Computed values

Within r²SCAN+rVV10, the reaction Al-O + HF → Al-F + H-O of one molecule with one Al-O bond in HfAl₂O₅ (amorphous) (single 1.8 Å bond picked for low TS energy, attacked Al 4-fold coordinated by O, leaving O 3-fold coordinated by Al with its other bonds at 120° and 131° to this one) (remark: this method missed its lab check on reaction energies; a learned potential made the glass; other bonds change too; the search is unsure in glasses with a metal; the molecule falls apart with no barrier; includes a lasting rearrangement of the glass) is found to have a free energy of reaction (each gas at 1 bar, 25 °C) of -0.95 eV, a free energy of reaction (each gas at 1 bar, 400 °C) of -0.37 eV and a free energy of reaction (each gas at 1 bar, 900 °C) of 0.39 eV.

Within DFT (r2SCAN), a Zn atom (bonded to 4 O at 1.91 to 2.02 Å) in a-In–Ga–Zn–O with cation ratio In:Ga:Zn = 3:1:1 (non-defective cell, melt-quench realization 2) (remark: such values missed their lab check; a learned potential made the glass; the sign means little, as η is near 1) is found to have a quadrupole coupling C_Q of ⁶⁷Zn of -14.0 MHz and a field-gradient asymmetry η of 0.96.